Simulation summary

| crystal | case | functional | remark | ¹⁷O C_Q [MHz] | asymmetry parameter η of the electric field gradient tensor |
|---|---|---|---|---|---|
| non-crystalline InGaZnO4 | O atom (bonded to 1 In and 2 Zn; 2.91 Å from the defect) at an O vacancy (charge 0; the missing O was bonded to 1 In, 1 Ga and 1 Zn; nearest metals In at 1.6 Å, Ga at 1.7 Å, Zn at 2.2 Å, Zn at 3.0 Å and Ga at 3.6 Å) | DFT (r2SCAN) | such values missed their lab check; a learned potential made the glass | 5.42 | 0.82 |